DFT results

According to r²SCAN+rVV10, the band of the Mo-N stretch of N bonded to C and Mo (mixed with the C-N stretch of N bonded to C and Mo; rock of CH3 bonded to C; one mode per cell) at the reacting site after the step O-H* + Mo(NtBu)2(NMe2)2 → O-Mo(NtBu)2(NMe2)* + HNMe2 on α-cristobalite SiO₂(101) surface with 4.9 single silanol groups per nm² (1.6 nm² per periodic cell) (remark: not checked against measurements; the product may have lower forms) has an infrared band strength per cell for out-of-plane polarisation of 4.8 km/mol.

According to DFT-PBEsol, the band of the Si-O stretch of O bonded to Ga and Si (one mode per cell) at the reacting site before the step O-SiH2(NEt2)* + H2O → O-SiH2(OH)* + HNEt2 (earlier: SiH2(NEt2)2 binds at O-H and loses NEt2 as HNEt2) on amorphous InGaZnO₄ with a surface OH density of 6.9 nm⁻² (1.2 nm² per periodic cell) (remark: not checked against measurements; one small patch, and a learned potential made the glass; rough, from few k-points) has an infrared intensity per cell, sum of the two in-plane polarizations of 490 km/mol.

According to DFT-PBEsol, the band of the antisymmetric Ge-H stretch of GeH3 bonded to Ge (2 modes per cell) at the reacting site after the step Ge2H6(g) → GeH3* + GeH3* (at two bonded surface atoms (bare Ge and bare Ge)) on otherwise H-covered Si(110) (1.3 nm² cell) (remark: not checked against measurements; the product may have lower forms; rough, from few k-points) has an infrared intensity per cell, sum of the two in-plane polarizations of 300 km/mol.

According to rev-vdW-DF2, the band of the antisymmetric deformation of GeH3 bonded to Ge (2 modes per cell) at the reacting site after the step GeH4(g) → GeH3* + H* (at the two atoms of one dimer (bare Ge and bare Ge)) on clean Ge(001)-(2×1) surface (2.6 nm² per periodic cell) (remark: not checked against measurements; the product may have lower forms) has an infrared band strength per cell for out-of-plane polarisation of 2.8 km/mol.

At the rev-vdW-DF2 level, the band of the Si-H stretch of SiH bonded to three Mo (one mode per cell) at the reacting site before the step SiH3* → SiH2* + H* (earlier: SiH4 dissociates at its bond to H) on bare Mo(110) (1.1 nm² cell) (remark: not checked against measurements) shows an infrared band strength per cell for out-of-plane polarisation of 35 km/mol.

At the rev-vdW-DF2 level, the band of the Mo-Cl stretch of Cl bonded to Mo (one mode per cell) at the reacting site after the step MoO2Cl2 → MoO2Cl* + Cl* on Rh(111) (clean) (1.0 nm² per periodic cell) (remark: not checked against measurements; the product may have lower forms) shows an infrared band strength per cell for out-of-plane polarisation of 34 km/mol.

At the DFT-PBEsol level, the band of the antisymmetric C-H stretch of CH2 bonded to C and three Ru (one mode per cell) at the reacting site after the step ZnEt* → Zn* + Et* (earlier: ZnEt2 dissociates at its bond to Et) on Ru(0001) (clean) (1.0 nm² per periodic cell) (remark: not checked against measurements; the product may have lower forms) shows an infrared band strength per cell for out-of-plane polarisation of 0.1 km/mol.

According to rev-vdW-DF2, the band of the Si-N stretch of NH bonded to Hf and Si (mixed with the Si-N stretch of NH2 bonded to Si; one mode per cell) at the reacting site after the step N-H* + HfCl4 → N-HfCl3* + HCl on β-Si3N4(10-10) with 4.5 NH2 and 4.5 NH per nm² (1.3 nm² cell) (remark: not checked against measurements; the product may have lower forms) has an infrared band strength per cell for out-of-plane polarisation of 90 km/mol.

According to r²SCAN+rVV10, the band of the symmetric Mo-O stretch of O bonded to Cu and Mo (one mode per cell) at the reacting site after the step MoO2Cl2 → MoO2Cl* + Cl* on Cu(111) (clean) (0.9 nm² per periodic cell) (remark: not checked against measurements; the product may have lower forms) has an infrared band strength per cell for out-of-plane polarisation of 3.9 km/mol.

At the rev-vdW-DF2 level, the band of the O-H stretch of OH bonded to two Al (3 modes per cell) at the reacting site after the step O-H* + HfI4 → O-HfI3* + HI on hydroxylated α-Al₂O₃(0001) (15.3 bridging OH/nm²) (1.4 nm² per periodic cell) (remark: not checked against measurements; the product may have lower forms) shows an infrared band strength per cell for out-of-plane polarisation of 94 km/mol.

At the rev-vdW-DF2 level, the band of the symmetric Hf-O stretch of O bonded to two Hf (one mode per cell) at the reacting site after the step O-H* + O-HfCl3* → (O)2HfCl2* + HCl (earlier: HfCl4 binds at O-H and loses Cl as HCl) on amorphous HfO2 with 6.7 OH per nm² (1.2 nm² cell) (remark: not checked against measurements; one small patch, and a learned potential made the glass; the product may have lower forms) shows an infrared band strength per cell for out-of-plane polarisation of 46 km/mol.